Simulation summary

DFT-LDA predicts that InGa3P2As2 (space group Amm2) has an E_form of -0.3 eV/atom. optB88-vdW predicts that MoTiAl2 (space group P4/mmm) has a DOS near EF (about ±0.2 eV) of 0.637 states/eV per atom and a mean magnitude of the group velocity on the Fermi surface of 3.829 10⁵ m/s. SCAN predicts that TiN (space group P63/mmc) (started as P63/mmc) has a DOS near EF (about ±0.2 eV) of 0.485 states/eV per atom, a mean magnitude of the group velocity on the Fermi surface of 4.898 10⁵ m/s and a total energy with respect to the NaCl-type structure of 115.9 meV per atom. MS1 gives AlBiO3 (space group No. 12) (under biaxial strain of +2% in the (001) plane) a volume of 13 Å^3/atom. r2SCAN meta-GGA predicts that B3AlN3As (space group No. 6) has an E_form of -0.6 eV/atom. rMGGAC gives SrZrAsPO8 (space group Cm) a calculated energy gap of 4.7 eV. DFT (PBEsol) predicts that half-Heusler LiCaP (remark: doubtful) has a directionally averaged hole effective mass (harmonic mean) of 2.268 m0. r2SCAN meta-GGA predicts that Ta5NbN6 (space group No. 139) has a mass density of 11.84 g cm⁻³, a mean nearest-neighbour distance of 2.102 Å, a lattice parameter a of 6.027 Å, a c of 8.351 Å, a mean nearest-neighbour (NN) distance of niobium for a coordination number of 4 of 2.143 Å and a mean nearest-neighbour (NN) distance of tantalum for a coordination number of 4 of 2.111 Å.